Within HSE06 hybrid DFT, Cu2CdSnTe2Se2 in C2, monoclinic is found to have a calculated direct band gap of 0.73 eV, a calculated fundamental gap including spin–orbit effects of 0.59 eV, a ρ_calc of 5.81 g/cc and an energy relative to the most stable decomposition products of 10 meV/atom. Within r2SCAN meta-GGA, orthorhombic La2TiO5 is found to have a calculated direct band gap of 4.00 eV. orthorhombic SnSe in Pnma, orthorhombic was studied in HSE06 hybrid DFT, where its calculated direct band gap equals 1.30 eV. When SnSe (Pnma) is measured, the smallest direct gap is 1.2 eV (orthorhombic, 300 K). Sr(IO3)2·H2O in P21/c, monoclinic was studied in r2SCAN0, where its calculated direct band gap equals 6.52 eV, its ρ_calc equals 4.45 g/cc and its energy relative to the most stable decomposition products equals 6 meV/atom. HfZrSeS5 in Pm, monoclinic was studied in HSE06 hybrid DFT, where its calculated direct band gap equals 1.91 eV. Within HSE06 hybrid DFT, Sr14Sn3As12 in R3, rhombohedral is found to have a calculated direct band gap of 1.51 eV and a calculated fundamental gap including spin–orbit effects of 1.46 eV. Within HSE06 hybrid DFT, GaAl4Sb5 in I-4 is found to have a calculated direct band gap of 2.01 eV. As measured, Al0.8Ga0.2Sb (alloy, F-43m) has a band gap of 1.49 eV (300 K, cast ingot, p-type 8.6e17 to 2.8e18 cm-3, optical). Within HSE06 hybrid DFT, Sc2(SO4)2(SeO4) in Pc, monoclinic is found to have a calculated direct band gap of 6.21 eV.